Simulation summary

InGaZnO<sub>4</sub> (indium gallium zinc oxide) (P2/m, #10), Li incorporated on the Zn sublattice, Ga and Zn ordered in rows, charge 0, spin 1/2, about C1 symmetry, nucleus: In with 6 O at 2.14 to 2.26 Å, 3.11 Å from the atom with the most spin by DD-PBE0 on HSE06 geometries (remark: the isotropic part lacks core polarization) => indium-115 isotropic HFC constant -15.0 MHz, ¹¹⁵In anisotropic HF coupling A<sub>aniso</sub> (A∥ = A<sub>iso</sub> + 2A_aniso) -0.52 MHz